Calculated properties

ωB97X-D3(BJ) run on gaseous HfCl3(OEt)⁻, doublet, anion of: trichloro(ethoxo)hafnium finished: zero-point energy = 1.984 eV
ωB97X-D3(BJ) run on gaseous SF6⁺, doublet, in loosely held pieces, cation of: sulfur hexafluoride finished: zero-point energy = 0.510 eV, highest harmonic wavenumber = 1093 cm-1
ωB97X-D3(BJ) run on gaseous SnF4(py)⁺, doublet, in loosely held pieces, cation of: tetrafluoro(pyridine)tin finished: zero-point energy = 2.632 eV
ωB97X-D3(BJ) run on gaseous PdF2⁻, doublet, anion of: palladium difluoride finished: zero-point energy = 0.074 eV
ωB97X-D3(BJ) run on gaseous BCl(NH3), name: amminechloroboron finished: zero-point energy = 1.127 eV, lowest harmonic wavenumber = 70 cm-1, highest harmonic wavenumber = 3588 cm-1
ωB97X-D3(BJ) run on gaseous TiF4(OH2), name: aquatetrafluorotitanium finished: zero-point energy = 0.943 eV, lowest harmonic wavenumber = 95 cm-1, highest harmonic wavenumber = 3922 cm-1
ωB97X-D3(BJ) run on gaseous Zn(acac)⁻, singlet, anion of: (acetylacetonato)zinc finished: zero-point energy = 3.014 eV
ωB97X-D3(BJ) run on gaseous CHClI⁻, singlet, anion of: chloroiodomethyl radical finished: zero-point energy = 0.390 eV
ωB97X-D3(BJ) run on gaseous MoBr(CO)⁻, quintet, anion of: bromo(carbonyl)molybdenum finished: zero-point energy = 0.211 eV, lowest harmonic wavenumber = 42 cm-1, highest harmonic wavenumber = 1858 cm-1
ωB97X-D3(BJ) run on gaseous GeCl2I⁻, singlet, anion of: dichloroiodogermyl radical finished: zero-point energy = 0.074 eV
ωB97X-D3(BJ) run on gaseous PHEt, name: ethylhydridophosphorus finished: zero-point energy = 2.005 eV
ωB97X-D3(BJ) run on gaseous MoF5(NHtBu)⁺, doublet, cation of: (tert-butylamido)pentafluoromolybdenum (remark: the ion is at best metastable) finished: zero-point energy = 4.110 eV
ωB97X-D3(BJ) run on gaseous SiF(OMe)2⁻, singlet, anion of: fluorodimethoxosilicon finished: zero-point energy = 2.352 eV
ωB97X-D3(BJ) run on gaseous AlMe(NH2)⁺, singlet, cation of: amido(methyl)aluminium finished: zero-point energy = 1.666 eV, lowest harmonic wavenumber = 47 cm-1, highest harmonic wavenumber = 3654 cm-1
ωB97X-D3(BJ) run on gaseous TiCl3(OiPr)⁺, doublet, cation of: trichloro(isopropoxo)titanium (remark: the ion is at best metastable) finished: zero-point energy = 2.730 eV
ωB97X-D3(BJ) run on gaseous Ir(CNMe)⁻, singlet, anion of: (methyl isocyanide)iridium finished: zero-point energy = 1.273 eV, lowest harmonic wavenumber = 59 cm-1, highest harmonic wavenumber = 3066 cm-1
ωB97X-D3(BJ) run on gaseous IMe, name: 1,3-dimethylimidazol-2-ylidene finished: zero-point energy = 3.477 eV
ωB97X-D3(BJ) run on gaseous POF2, name: difluorooxophosphorus finished: zero-point energy = 0.263 eV
ωB97X-D3(BJ) run on gaseous SbH2(SMe), name: dihydrido(methanethiolato)antimony finished: zero-point energy = 1.458 eV, lowest harmonic wavenumber = 166 cm-1, highest harmonic wavenumber = 3164 cm-1
ωB97X-D3(BJ) run on gaseous Ga(NEt2)3, name: tris(diethylamido)gallium finished: zero-point energy = 11.419 eV
ωB97X-D3(BJ) run on gaseous RuCpMe(CO), name: carbonyl(cyclopentadienyl)(methyl)ruthenium finished: zero-point energy = 3.520 eV
ωB97X-D3(BJ) run on gaseous ScF2⁻, singlet, anion of: scandium difluoride finished: zero-point energy = 0.081 eV
ωB97X-D3(BJ) run on gaseous GaMe(nBu), name: butyl(methyl)gallium finished: zero-point energy = 4.301 eV
ωB97X-D3(BJ) run on gaseous HfCl2(OtBu)⁺, singlet, cation of: (tert-butoxo)dichlorohafnium finished: zero-point energy = 3.507 eV